| Crystal | Space group | Case | observed | Theory | Remark | Result |
|---|---|---|---|---|---|---|
| trigonal Ga2Al2N3As | P3m1 | neutral aluminum on the arsenic site (Al_As), 32 atoms per supercell, pure elements as reference | - | GGA-PBEsol | doubtful: it includes the strain energy of another functional's geometry | formation energy E_f -0.17 eV |
| trigonal ZrWC | P3m1 | molybdenum atom occupying a zirconium lattice site (Mo_Zr), 1 of 9 replaced | - | GGA-PBE | - | D(E) averaged from about 0.4 eV below to about 0.4 eV above EF 0.511 states/eV per atom |
| orthorhombic perovskite calcium zirconium sulfide | - | - | - | SevenNet-l3i5 (machine-learned potential) | - | E_f -1.74 eV per atom |
| rhombohedral FeNiSi4 | R-3m | (11-20) facet, film thickness 7.6 Å | - | WC | doubtful: it includes the strain energy of another functional's geometry | γ_surf 1.79 J m⁻² |
| cubic Si8Ge7C | F-43m | - | - | MACE-MPA-0 (machine-learned potential) | - | SiC–SiGe mixing energy (F-43m endmembers as reference) 148.5 meV atom⁻¹; Hill-averaged Poisson ratio 0.272; Vickers hardness HV from an empirical formula 5.508 GPa; polycrystalline longitudinal elastic wave velocity vl 5.525 km s⁻¹; polycrystalline shear wave velocity 3.093 km s⁻¹; Debye temperature derived from elastic moduli 375.9 K |
| cubic HfCoSi | F-43m | - | - | GGA-PBE | - | B0 158 GPa |
| cubic RuRhAgAl | F-43m | (110) facet, film thickness 8.7 Å | - | GGA-PBE | - | E_vac − EF 4.65 eV |
| hexagonal InAl3C3 | P-6m2 | - | - | LAK | - | D(E) averaged from about 0.4 eV below to about 0.4 eV above EF 0.178 states/eV per atom |
| alpha-quartz silica | - | (0001) facet, film thickness 7.3 Å | SiO2 (quartz, P3121): mean surface energy = 0.78 J/m² (powder) | GGA-PBEsol | doubtful: it includes the strain energy of another functional's geometry | γ_surf 2.36 J m⁻² |
| orthorhombic HfZr2TiN2 | Amm2 | (010) facet, film thickness 11.4 Å | - | GGA-PBEsol | - | D(E) averaged from about 0.2 eV below to about 0.2 eV above EF 0.813 states/eV per atom |
| rubidium sulfide | - | (111)-oriented film, with a thickness of about 9 Å | - | HSE06@PBE | - | ionization potential (IP) 3.62 eV |
| half-Heusler YAuSn | - | - | - | HSE | - | calculated Eg (direct) 1.455 eV |
| orthorhombic Ga3P2Sb | Imm2 | (010) facet, film thickness 18.2 Å | - | GGA-PBE | - | γ_surf 0.73 J m⁻² |
| TaNb2C3 | P2/m | neutral C vacancy (site 2 of 4), 24-atom cell, from the pure elements | - | GGA-PBEsol | - | formation energy E_f 0.26 eV |
| monoclinic Sc2AlN3 | C2/c | (010) facet, film thickness 13.9 Å | - | GGA-PBEsol | - | ionization potential (IP) 3.94 eV |
| trigonal MgZn2Te3 | P3m1 | (11-20) facet, film thickness 4.4 Å | - | r²SCAN | - | calculated energy gap 3.01 eV |
| trigonal Mg3CdZn2O6 | P3m1 | nickel atom occupying a zinc lattice site (Ni_Zn) (site 1 of 2), 1 of 6 replaced | - | LDA | - | cell length a 3.265 Å; lattice constant c 15.73 Å; ⟨dNN⟩ (dopant site, 4-fold coordination) 1.939 Å; ΔV_atom/V_atom -0.256 % |
| rock-salt sodium fluoride | Fm-3m | neutral hydrogen in an interstitial position (H_i), supercell size: 32 atoms | - | LDA | - | net magnetic moment of the simulation cell (spin only) 1 μ_B; maximum local spin moment 0.229 μ_B |
| orthorhombic CuAl7 | Cmmm | neutral copper on the aluminum site (Cu_Al) (next to 12 Al), supercell size: 32 atoms | - | GGA-PBE | - | D(E) averaged from about 0.4 eV below to about 0.4 eV above EF 0.385 states/eV per atom |
| InN | F-43m | - | band gap = 0.61 eV (zincblende, direct) | HSE | - | calculated energy gap 0.54 eV |
| orthorhombic InAl2P2As | Imm2 | (100) facet, film thickness 8.0 Å | - | GGA-PBEsol | - | calculated energy gap 1.24 eV |
| GeBi2Sb2Te7 | P3m1 | Cl substituting for Te (site 2 of 7), 1 in 21 | - | LDA | doubtful: it includes the strain energy of another functional's geometry | substitutional energy -0.32 eV |
| orthorhombic Hf2CSi | Imm2 | tin atom occupying a silicon lattice site (Sn_Si), x_Sn = 25% | - | r²SCAN | - | cell length a 3.136 Å; b 7.683 Å; lattice constant c 5.036 Å; ⟨dNN⟩ (dopant site, 2-fold coordination) 2.372 Å; ΔV_atom/V_atom 4.424 % |
| orthorhombic Sn2GeSiO8 | Cmm2 | niobium atom occupying a tin lattice site (Nb_Sn) (site 2 of 2), 1 of 8 replaced | - | HSE03 | - | calculated largest eigenvalue gap in the neighborhood of the Fermi level 2.107 eV; calculated highest occupied to lowest unoccupied eigenvalue gap 1.089 eV; net magnetic moment of the simulation cell (spin only) 1 μ_B; maximum local spin moment 0.454 μ_B |